Calculated properties

Task: estimate the PBE result for ordered NiGe₀.₅Si₀.₅ (P2₁/m, No. 11).
Answer: cell parameter a 5.293 Å, unit-cell edge length b 3.402 Å, lattice parameter c 5.768 Å, volumetric mass density 6.974 g cm⁻³, average distance from each atom to its closest neighbor 2.316 Å and conventional unit cell angle β 90.08 degrees

Q: What does r²SCAN give for the (11-20) surface of Zr2IrAuSn2 (R3m) (6.8 Å film) (remark: doubtful: it includes the strain energy of another functional's geometry)?
A: The γ_surf is 1.80 J/m2.